{"compound": "triclinic Ag5S4Ti", "space_group": "P-1", "method": "r2SCAN+rVV10", "volumetric mass density [g/cm3]": 6.34, "energy above the convex hull of competing phases [meV per atom]": 62, "atomization energy per atom [eV atom⁻¹]": 3.76, "total DOS at the Fermi energy [per eV per atom]": 0.25}
{"compound": "orthorhombic CoMn2S3", "space_group": "Immm", "method": "r2SCAN+rVV10", "volumetric mass density [g/cm3]": 4.53, "energy above the convex hull of competing phases [meV per atom]": 75, "atomization energy per atom [eV atom⁻¹]": 4.35}
{"compound": "GaSnTaO6", "space_group": "P2/c", "method": "r2SCAN+rVV10", "magnetic moment per atom [μ_B/atom]": 0.00}
{"compound": "Cu4SnTe4", "space_group": "P-1", "method": "r2SCAN+rVV10", "volumetric mass density [g/cm3]": 6.64, "energy above the convex hull of competing phases [meV per atom]": 36, "atomization energy per atom [eV atom⁻¹]": 3.43, "total DOS at the Fermi energy [per eV per atom]": 0.31}
{"compound": "(10-10) trigonal NiPd4 surface", "space_group": "P-3m1", "method": "r²SCAN", "surface formation energy [J/m2]": 1.74}
{"compound": "rhombohedral BeSiTh2", "space_group": "R3m", "system": "NM calculation", "method": "r²SCAN", "volumetric mass density [g/cm3]": 8.69, "atomization energy per atom [eV atom⁻¹]": 5.46, "total DOS at the Fermi energy [per eV per atom]": 0.859}
{"compound": "Al3BC3", "space_group": "P63/mmc", "method": "r²SCAN", "modulus of rigidity (G) [GPa]": 62, "Young's modulus (Y) [GPa]": 166, "lab value": "Al3BC3 (phase not stated): shear modulus = 64 GPa (ceramic), Young's modulus = 163 GPa (ceramic)"}
{"compound": "LiFe2Pd3Al6", "space_group": "P4mm", "method": "r²SCAN", "site magnetic moment (max.) [Bohr magnetons]": 1.46, "saturation magnetisation μ_0M_s [T]": 0.00, "magnitude of the spin polarisation of the Fermi-level density of states [%]": 0.00, "energy of the lowest non-ferromagnetic order relative to the ferromagnetic state [meV per magnetic atom]": -190}
{"compound": "calcium metaborate-I", "method": "r²SCAN", "clamped-ion permittivity ε∞ computed with the r2SCAN functional": 2.73}
{"compound": "(001) orthorhombic CdFeO3 surface", "space_group": "Pnma", "method": "r²SCAN", "surface formation energy [J/m2]": 0.88}
{"compound": "HfVO3", "space_group": "Pnma", "system": "double counting: following, bands: r2scan, kelvin: 600", "method": "r2SCAN+DMFT at 600 K, paramagnetic", "Eg (DMFT, paramagnetic) [eV]": 2.8, "largest long-lived local moment along one axis in paramagnetic DMFT [Bohr magnetons]": 2.87, "largest instantaneous local magnetic moment along one axis from DMFT [Bohr magnetons]": 2.96}
{"compound": "triclinic Au3P4Sc2", "space_group": "P1", "method": "r2SCAN+rVV10", "magnetic moment per atom [μ_B/atom]": 0.00}
{"compound": "orthorhombic Mn3O2Te", "space_group": "Ibam", "method": "r²SCAN", "calculated lowest direct bandgap [eV]": 0.63}
{"compound": "monoclinic GeTe3W", "space_group": "P2/m", "method": "r2SCAN+rVV10", "cell volume per atom [Å³ per atom]": 28.8}
{"compound": "tetragonal Ag2Ge3Ti3", "space_group": "P4/mmm", "method": "r²SCAN", "magnetic moment per atom [μ_B/atom]": 0.00}
{"compound": "orthorhombic O5SnV2", "space_group": "Pmmn", "method": "r2SCAN+U+rVV10", "volumetric mass density [g/cm3]": 5.03, "energy above the convex hull of competing phases [meV per atom]": 144}